First-principles data

## CaOBr, Se substituting for Br in a sheet, 1 in 8
AM05 results
net spin magnetic moment per cell: 1 μ_B
max. atomic spin moment ms: 0.752 μ_B

## ordered Mg₀.₄Cd₀.₆Te [Cm, No. 8], Sb dopant on a Cd site (Sb_Cd) (site 1 of 3), site fraction 1/9
DFT-PBEsol results
net spin magnetic moment per cell: 0.998 μ_B
max. atomic spin moment ms: 0.253 μ_B

## MnAgIn₂Se₄ [I4̄2m, No. 121], Sb dopant on a Se site (Sb_Se), site fraction 1/16
DFT-HSE06 results
net spin magnetic moment per cell: 17.79 μ_B
max. atomic spin moment ms: 4.457 μ_B

## FrLiWO₄ [I4̄, No. 82], neutral vacant Fr site (Va_Fr), 28-atom host supercell
SCAN results
net spin magnetic moment per cell: 1 μ_B
max. atomic spin moment ms: 0.080 μ_B

## CdBr₂, Tl dopant on a Cd site (Tl_Cd) in a sheet, site fraction 1/12
PBEsol+D3(BJ) results
net spin magnetic moment per cell: 1 μ_B
max. atomic spin moment ms: 0.278 μ_B

## Co₂P₂O₇ [P2₁/c, No. 14], neutral vacant O site (Va_O) (site 1 of 4), 44-atom host supercell
r2SCAN+rVV10 results
remark: not the ground state
net spin magnetic moment per cell: 24 μ_B
max. atomic spin moment ms: 2.690 μ_B

## CaThI6 [R-3], neutral Ca-on-Th antisite, 32-atom cell
DFT (LDA) results
remark: doubtful: the moment doesn't fit the electron count, so bands are partly filled on this k-mesh
net spin magnetic moment per cell: 1.76 μ_B
max. atomic spin moment ms: 0.125 μ_B

## double perovskite Ca₂OsInO₆, neutral F interstitial (Fᵢ), 40-atom host supercell
r2SCAN+D3(BJ)-ATM results
remark: not the ground state
net spin magnetic moment per cell: 11 μ_B
max. atomic spin moment ms: 1.556 μ_B

## Al2PAs [P3m1], neutral P vacancy (site 2 of 4), 64-atom cell
DFT (LDA) results
remark: doubtful: the moment doesn't fit the electron count, so bands are partly filled on this k-mesh
net spin magnetic moment per cell: 0.556 μ_B
max. atomic spin moment ms: 0.103 μ_B

## Sr2GeO4 [P21/c], Rb substituting for Sr (8-fold site), 1 in 8
DFT-r2SCAN results
net spin magnetic moment per cell: 1 μ_B
max. atomic spin moment ms: 0.432 μ_B

## Pb₂Sn₄Se₅Te [P3m1, No. 156], In dopant on a Sn site (In_Sn) (site 2 of 4), site fraction 1/12
r2SCAN+rVV10 results
remark: doubtful: the moment doesn't fit the electron count, so bands are partly filled on this k-mesh
net spin magnetic moment per cell: 0.755 μ_B
max. atomic spin moment ms: 0.163 μ_B

## BaBPO5 [P3121], N substituting for O (next to 1 B and 1 P), 1 in 15
DFT-r2SCAN results
net spin magnetic moment per cell: 1 μ_B
max. atomic spin moment ms: 0.531 μ_B

## In₃AlP₂As₂ [P3m1, No. 156], neutral Al self-interstitial (Alᵢ), 32-atom host supercell
SCAN+rVV10 results
remark: doubtful: the moment doesn't fit the electron count, so bands are partly filled on this k-mesh
net spin magnetic moment per cell: 0.557 μ_B
max. atomic spin moment ms: 0.047 μ_B

## monoclinic BaCO₃, neutral Cu interstitial (Cuᵢ), 40-atom host supercell
r2SCAN+rVV10 results
net spin magnetic moment per cell: 1 μ_B
max. atomic spin moment ms: 0.305 μ_B

## In₂Ga₄N₅As [P3, No. 143], neutral vacant N site (Va_N) (next to 4 Ga), 36-atom host supercell
r2SCAN+rVV10 results
remark: doubtful
net spin magnetic moment per cell: 0.481 μ_B
max. atomic spin moment ms: 0.019 μ_B

## MgO, Au dopant on a Mg site (Au_Mg), site fraction 1/16
optB88-vdW results
net spin magnetic moment per cell: 1 μ_B
max. atomic spin moment ms: 0.473 μ_B

## CSiO₄ [P2₁, No. 4], Ga dopant on a C site (Ga_C), site fraction 1/4
SCAN results
net spin magnetic moment per cell: 1 μ_B
max. atomic spin moment ms: 0.536 μ_B

## WZ InAs, Ta dopant on an In site (Ta_In), site fraction 1/18
OFR2 results
remark: doubtful: the moment doesn't fit the electron count, so bands are partly filled on this k-mesh
net spin magnetic moment per cell: 1.75 μ_B
max. atomic spin moment ms: 0.974 μ_B

## cinnabar-phase CdTe, Mn dopant on a Cd site (Mn_Cd), site fraction 1/12
vdW-DF results
net spin magnetic moment per cell: 5 μ_B
max. atomic spin moment ms: 4.407 μ_B

## columbite-type SnO₂, Ag dopant on a Sn site (Ag_Sn), site fraction 1/8
BLYP results
net spin magnetic moment per cell: 1 μ_B
max. atomic spin moment ms: 0.307 μ_B

## SrMn₂Sb₂ [P3̄m1, No. 164], Si dopant on a Sb site (Si_Sb), site fraction 1/12
DFT-HSE06 results
remark: doubtful
net spin magnetic moment per cell: 0.000 μ_B
max. atomic spin moment ms: 4.398 μ_B

## CrPd₁₄Te [P4/mmm, No. 123], neutral vacant Pd site (Va_Pd) (site 2 of 5), 32-atom host supercell
DFT-PBEsol results
remark: doubtful
net spin magnetic moment per cell: 5.655 μ_B

## Cd₆Hg₂PS₇ [Amm2, No. 38], two dopants in close proximity
r2SCAN+D3(BJ)-ATM results
remark: doubtful: the moment doesn't fit the electron count, so bands are partly filled on this k-mesh
net spin magnetic moment per cell: 0.815 μ_B
max. atomic spin moment ms: 0.179 μ_B

## SiSSe [Cmmm, No. 65], Sb dopant on a Si site (Sb_Si), site fraction 1/8
rVV10 results
remark: doubtful
net spin magnetic moment per cell: 0.097 μ_B
max. atomic spin moment ms: 0.016 μ_B

## Y₂Fe₃Al [R3̄m, No. 166], neutral vacant Y site (Va_Y), 24-atom host supercell
DFT-PBEsol results
remark: doubtful
net spin magnetic moment per cell: 17.45 μ_B

## GaBP₂ [P3m1, No. 156], neutral vacant Ga site (Va_Ga) (site 2 of 2), 32-atom host supercell
DFT-HSE06 results
remark: doubtful
net spin magnetic moment per cell: 0.500 μ_B
max. atomic spin moment ms: 0.082 μ_B

## Na4NpO5 [I4/m], N substituting for O (6-fold site), 1 in 15
PBEsol+U results
net spin magnetic moment per cell: 4 μ_B
max. atomic spin moment ms: 1.017 μ_B

## La₃YO₆ [R3̄, No. 148], N dopant on an O site (N_O) (site 1 of 2), site fraction 1/24
DFT-PBEsol results
net spin magnetic moment per cell: 1 μ_B
max. atomic spin moment ms: 0.663 μ_B

## ZrSiO₄ [I4₁/amd, No. 141], As dopant on an O site (As_O), site fraction 1/32
MS0 results
net spin magnetic moment per cell: 1 μ_B
max. atomic spin moment ms: 0.388 μ_B

## Cs2Mn3Te4 [Ibam], neutral Cs vacancy, 36-atom cell
AM05 results
remark: not the ground state
net spin magnetic moment per cell: 59 μ_B
max. atomic spin moment ms: 4.634 μ_B

## K2Pb2AsSb [P3m1], neutral Sb vacancy, 24-atom cell
PBEsol+D3(BJ) results
remark: doubtful
net spin magnetic moment per cell: 0.333 μ_B
max. atomic spin moment ms: 0.066 μ_B

## In₂Al₆AsSb₇ [P3m1, No. 156], Ge dopant on an In site (Ge_In) (next to 3 As and 1 Sb), site fraction 1/6
DFT (LDA) results
remark: doubtful
net spin magnetic moment per cell: 0.000 μ_B
max. atomic spin moment ms: 0.000 μ_B